Computed values

Within r2SCAN, an O atom (neighbours Ga at 1.87 Å (which has 4 O), In at 2.06 Å (4 O), Zn at 2.14 Å (4 O); 2.46 Å from the defect) at an O vacancy (charge +2; the missing O was bonded to 2 Ga and 1 Zn; nearest metals Zn at 1.7 Å, Ga at 2.6 Å, Ga at 2.8 Å, Ga at 3.6 Å and Ga at 3.7 Å) in low-density a-InGaZnO4 (ρ = 5.24 g/cm³) (remark: not checked against measurements; a learned potential made the glass; includes a lasting rearrangement of the glass; without the cell's charged background, about 0.2 eV higher per unit of positive charge; with the core hole its sign may differ) is found to have an initial-state contribution to the O 1s binding energy shift from the average over O atoms in the defect-free film of 1.15 eV and an initial-state O 1s core-level binding energy shift relative to the same atom in the defect-free structure of 0.52 eV.